Compound; Space group; System; Theory; Result
tetragonal Y2AgCd; P4/mmm; (001) plane strained biaxially by +2.4%; DFT (PBEsol); mean atomic volume 24 Å3/atom
tetragonal CdPt2Al; P4/mmm; constrained to the MgPt2Al lattice; DFT (r2SCAN); bulk modulus 225 GPa